When V_{Mo}^{0} (next to 5 Se and 1 Te) in TaMo3Se7Te (Cm, No. 8) (24-atom simulation cell) is calculated with r2SCAN+rVV10, the density of electronic states g(E) within roughly 0.4 eV on either side of the Fermi level is 0.409 states/eV per atom.
When Zr2TiMoC4 (C2/m) is calculated with HSE06, the density of electronic states g(E) within roughly 0.4 eV on either side of the Fermi level is 0.269 states/eV per atom.
We ran r2SCAN+SOC on Hf substituting for Zr in Zr2GaN (P63/mmc) (1 in 16) and found that its density of electronic states g(E) within roughly 0.4 eV on either side of the Fermi level is 0.344 states/eV per atom.
When Ti substituting for Nb (site 2 of 2) in NbSe2 (P63/mmc) (25% Ti) is calculated with vdW-DF3-opt1, the density of electronic states g(E) within roughly 0.4 eV on either side of the Fermi level is 0.599 states/eV per atom.
We ran r2SCAN+D3(BJ)-ATM on V_{Ir}^{0} (site 2 of 3) in Sr2Ir4ZnSn3 (P-4m2, No. 115) (30-atom simulation cell) and found that its density of electronic states g(E) within roughly 0.4 eV on either side of the Fermi level is 0.447 states/eV per atom.
When La5In3O (Fmmm, No. 69) is calculated with PBEsol, the density of electronic states g(E) within roughly 0.4 eV on either side of the Fermi level is 1.040 states/eV per atom.
When Sc3AsS2 (C2/m, No. 12) is calculated with HSE06, the density of electronic states g(E) within roughly 0.4 eV on either side of the Fermi level is 0.362 states/eV per atom, the VRH shear modulus G is 62.28 GPa, the E_VRH is 155.2 GPa, the Poisson's ratio (Voigt–Reuss–Hill average) is 0.246, the polycrystalline longitudinal sound velocity is 6.705 km/s and the polycrystalline shear wave velocity is 3.893 km/s.
We ran HSE06 on Cd_{Ag} (site 4 of 6) in AuAg3In2 (P3m1, No. 156) (sublattice concentration 1/24) and found that its density of electronic states g(E) within roughly 0.4 eV on either side of the Fermi level is 0.291 states/eV per atom.
When Y_{Ba} in monoclinic barium bismuthate (C2/m, No. 12) (sublattice concentration 1/6) is calculated with PBEsol, the density of electronic states g(E) within roughly 0.4 eV on either side of the Fermi level is 0.117 states/eV per atom.
When MgTi4N5 (Immm) is calculated with r2SCAN, the density of electronic states g(E) within roughly 0.4 eV on either side of the Fermi level is 0.308 states/eV per atom.
We ran r2SCAN+D4 on CaCu2In (Pmma) and found that its density of electronic states g(E) within roughly 0.4 eV on either side of the Fermi level is 0.367 states/eV per atom.
We ran PBEsol on V_{Ga}^{0} (site 3 of 3) in Ir6CoGa5 (Immm, No. 71) (24-atom simulation cell) and found that its density of electronic states g(E) within roughly 0.4 eV on either side of the Fermi level is 0.578 states/eV per atom, its near-EF spin polarization is -28.79 %, its net μ_spin per cell is 4.765 μB and its maximum spin magnetic moment on a single atom is 1.769 μB.
When CaLaN4 (C2, No. 5) is calculated with r2SCAN, the density of electronic states g(E) within roughly 0.4 eV on either side of the Fermi level is 0.455 states/eV per atom.
When N_{B} in Pd2B (Pnnm, No. 58) (sublattice concentration 1/8) is calculated with HSE06, the density of electronic states g(E) within roughly 0.4 eV on either side of the Fermi level is 0.202 states/eV per atom.
When Ti3AlCu12 (Fmm2, No. 42) is calculated with PBEsol, the density of electronic states g(E) within roughly 0.4 eV on either side of the Fermi level is 0.490 states/eV per atom and the ΔE_mix vs. Pmmn TiCu3 and Pmmn AlCu3 is 14.35 meV atom⁻¹.
We ran OFR2 on Zr_{W} (site 3 of 3) in Nb4W3C3N4 (P3m1, No. 156) (Zr doping level: 8.33%) and found that its density of electronic states g(E) within roughly 0.4 eV on either side of the Fermi level is 0.233 states/eV per atom.
We ran HSE06 on Sn substituting for Ge (6-fold site) in LaOsGe3 (I4mm) (3.7% Sn) and found that its density of electronic states g(E) within roughly 0.4 eV on either side of the Fermi level is 0.292 states/eV per atom.
We ran HSE06 on SrCa6Mg2 (P4/mmm, No. 123) and found that its density of electronic states g(E) within roughly 0.4 eV on either side of the Fermi level is 0.862 states/eV per atom.
We ran r2SCAN on Si_{Al} (4-fold site) in In4Al2N5As (Cm, No. 8) (sublattice concentration 1/6) and found that its density of electronic states g(E) within roughly 0.4 eV on either side of the Fermi level is 0.098 states/eV per atom.
We ran HSE06 on V_{Si}^{0} (next to 1 Nb, 4 Si and 3 Ti) in TiNbSi4 (C2/m, No. 12) (36-atom simulation cell) and found that its density of electronic states g(E) within roughly 0.4 eV on either side of the Fermi level is 0.258 states/eV per atom.
We ran r2SCAN on Zn substituting for Fe in Heusler FeCo2Ge (Fm-3m) (1 in 8) and found that its density of electronic states g(E) within roughly 0.4 eV on either side of the Fermi level is 0.197 states/eV per atom, its near-EF spin polarization is 62.03 %, its net μ_spin per cell is 42 μB and its maximum spin magnetic moment on a single atom is 3.089 μB.
When Ga_{Au} (next to 4 In and 4 Sb) in Au3In3BiSb2 (P3m1, No. 156) (sublattice concentration 1/12) is calculated with PBEsol (remark: doubtful), the density of electronic states g(E) within roughly 0.4 eV on either side of the Fermi level is 0.427 states/eV per atom.
When Pb substituting for Sn in L12 Ni3Sn (Pm-3m) (1 in 8) is calculated with BEEF-vdW, the density of electronic states g(E) within roughly 0.4 eV on either side of the Fermi level is 0.955 states/eV per atom.
When Nb_{Ta} in ordered Hf0.5Zr0.5TaGe (I4mm, No. 107) (sublattice concentration 1/10) is calculated with PBEsol, the density of electronic states g(E) within roughly 0.4 eV on either side of the Fermi level is 0.487 states/eV per atom.
When V_{Nb}^{0} in Ti2NbMn3 (P4/mmm, No. 123) (24-atom simulation cell) is calculated with PBEsol, the density of electronic states g(E) within roughly 0.4 eV on either side of the Fermi level is 1.054 states/eV per atom, the near-EF spin polarization is -40.82 %, the net μ_spin per cell is 9.54 μB and the maximum spin magnetic moment on a single atom is 1.262 μB.
We ran vdW-DF-cx on ordered Sr2Ir2GaSi0.5Ge0.5 (I4mm, No. 107) and found that its density of electronic states g(E) within roughly 0.4 eV on either side of the Fermi level is 0.468 states/eV per atom and its ΔE_mix vs. P4mm Sr2Ir2GaGe and P4mm Sr2Ir2GaSi is -1.003 meV atom⁻¹.
When Au3O2 (R-3m, No. 166) is calculated with PBEsol, the density of electronic states g(E) within roughly 0.4 eV on either side of the Fermi level is 0.412 states/eV per atom.
When Hf_{Sc} (next to 3 N) in Sc8CN3 (R-3m, No. 166) (sublattice concentration 1/16) is calculated with PBEsol, the density of electronic states g(E) within roughly 0.4 eV on either side of the Fermi level is 0.673 states/eV per atom.
When Ca2MgAg3 (P-3m1, No. 164) is calculated with SOGGA, the density of electronic states g(E) within roughly 0.4 eV on either side of the Fermi level is 0.526 states/eV per atom.
When Mg_{Ru}^{0} in MgRuAs (Pnma, No. 62) (24-atom simulation cell) is calculated with LDA, the density of electronic states g(E) within roughly 0.4 eV on either side of the Fermi level is 0.426 states/eV per atom.
When V_{Ni}^{0} (next to 4 Si) in PtNi3Si5 (P3m1, No. 156) (36-atom simulation cell) is calculated with PBEsol, the density of electronic states g(E) within roughly 0.4 eV on either side of the Fermi level is 0.289 states/eV per atom.
When C_{B} in ordered Sr0.5Ca0.5Pt4B (P6/mmm, No. 191) (C doping level: 16.7%) is calculated with HLE17, the density of electronic states g(E) within roughly 0.4 eV on either side of the Fermi level is 0.355 states/eV per atom.